thermal atomic layer deposition of Ir on Ir(111) from IrCl₃ and N₂H₄, with IrCl₃ dosed first, doses: 10 Pa for 2 s then 100 Pa for 10 s, with 5 s purges / a mean-field microkinetic model on RPBE//rev-vdW-DF2 (worse than guessing on published processes) (remark: this model missed its lab check; unlimited, CVD-like growth from an endless supply of gas) / net per-cycle Ir growth at 200 °C 0.39 atoms/nm² / net per-cycle Ir growth at 300 °C 20 atoms/nm² / net per-cycle Ir growth at 400 °C 960 atoms/nm²